First-principles data

1. L12 TaCo$_{3}$ (Pm$\bar{3}$m), Ta-site Mn, 1 in 8: PBEsol D(E) averaged from about 0.4 eV below to about 0.4 eV above E$_{F}$ 1.123 states/eV per atom, spin polarization around the Fermi energy -10.33 %, total spin moment m$_{s}$ of the cell 0.285 μ_B, largest local magnetic moment (spin contribution) 1.162 μ_B
2. Mo3S2Se4, sheet: PBEsol (remark: doubtful) IP 5.32 eV
3. ordered Sc$_{2}$Te$_{1.75}$Se$_{1.25}$ (P1): HSEsol theoretical bandgap 0.86 eV
4. RhPoBr, two-dimensional structure: LDA IP 5.22 eV
5. Co2Ni2InSb (P-6m2): PBEsol (remark: not the ground state) lattice constant a 4.240 Å, cell length c 5.152 Å
6. RbSc$_{5}$Te$_{4}$Se$_{4}$ (Cm): PBEsol volume 27.8 Å³ per atom
7. Pb$_{2}$CGe (R3m), C-site N, 14.3% N: PBEsol D(E) averaged from about 0.4 eV below to about 0.4 eV above E$_{F}$ 0.326 states/eV per atom
8. MgIrCoAl(110) surface (F$\bar{4}$3m), 4.2 Å film: r²SCAN (remark: doubtful: it includes the strain energy of another functional's geometry) E$_{surf}$ 1.61 J/m^2
9. Fe$_{3}$Co$_{5}$(11$\bar{2}$0) surface (P3m1), 3.7 Å film: PBEsol magnetic moment 2.21 Bohr magnetons per atom
10. RbYS2 (R-3m), Cs substituting for Rb, 1 in 7: r²SCAN lattice constant a 4.070 Å, cell length c 23.18 Å, ⟨d$_{NN}$⟩ (dopant site, 6-fold coordination) 3.379 Å, change in average atomic volume 1.110 %
11. NaGeP (R3m): r²SCAN theoretical max. energy gap near E$_{F}$ 0.888 eV, theoretical ε(lowest unoccupied) − ε(highest occupied) 0.888 eV
12. In$_{3}$Se$_{4}$ (R$\bar{3}$m), two-dimensional structure, 1 layer: rVV10 D(E) averaged from about 0.2 eV below to about 0.2 eV above E$_{F}$ 0.189 states/eV per atom
13. Sb$_{6}$STe$_{8}$ (Cm), two-dimensional structure, 1 layer: r2SCAN+D3(BJ) (remark: doubtful) IP 5.31 eV
14. L12-ordered Fe$_{3}$Pt, Pt-site In, 1 in 8: HSE06 (remark: doubtful: the cells may be in different spin or electronic states, so their differences needn't come from the stated change) D(E) averaged from about 0.4 eV below to about 0.4 eV above E$_{F}$ 0.398 states/eV per atom, spin polarization around the Fermi energy -47.07 %, total spin moment m$_{s}$ of the cell 76.12 μ_B, largest local magnetic moment (spin contribution) 3.297 μ_B
15. SrCu$_{2}$O$_{3}$ (Cmmm), Cu-site Zn, 1 in 12: r²SCAN substitution energy E$_{sub}$ -1.05 eV
16. L12 Ni$_{3}$Fe, Ni-site Nb, 1 in 24: PBEsol lattice constant a 3.511 Å, ⟨d$_{NN}$⟩ (dopant site, 12-fold coordination) 2.539 Å, change in average atomic volume 1.927 %
17. Ti$_{4}$CuPt$_{3}$Al$_{8}$ (I4/mmm): PBEsol mixing energy relative to TiCuAl$_{2}$ and TiPtAl$_{2}$ in the P4/mmm structure -11.27 meV/atom
18. Hf$_{2}$IrNi$_{3}$Si$_{4}$ (P$\bar{4}$m2): HSEsol D(E) averaged from about 0.4 eV below to about 0.4 eV above E$_{F}$ 0.225 states/eV per atom
19. Hf2Ni4ZnIn (P-3m1): optPBE-vdW (remark: doubtful: it includes the strain energy of another functional's geometry) E$_{f}$ -0.39 eV atom⁻¹
20. Sc$_{2}$GeSe$_{4}$ (R3m), neutral Li interstitial, 28-atom cell, from the pure elements: MACE-MPA-0 (machine-learned potential) (remark: doubtful: it includes the strain energy of another functional's geometry) E$_{form}$ -1.69 eV
21. strontium hexafluorogermanate(11$\bar{2}$0) surface (R$\bar{3}$m), 10.7 Å film: PBEsol CBM depth below vacuum 3.81 eV
22. fluorite-type PtSn$_{2}$, Pt-site Co, 1 in 8: vdW-DF-C09 (remark: doubtful: it includes the strain energy of another functional's geometry) substitution energy E$_{sub}$ 1.08 eV
23. La$_{2}$AsSe (P4/mmm), Se-site Te, 1 in 8: HSE06 (remark: doubtful: it includes the strain energy of another functional's geometry) substitution energy E$_{sub}$ 1.02 eV
24. ScHfPt$_{4}$In$_{2}$ (P$\bar{6}$m2), neutral In on the Pt site (next to 1 Hf, 3 In, 4 Pt and 3 Sc), 32-atom cell, from the pure elements: PBEsol E$_{form}$ 1.00 eV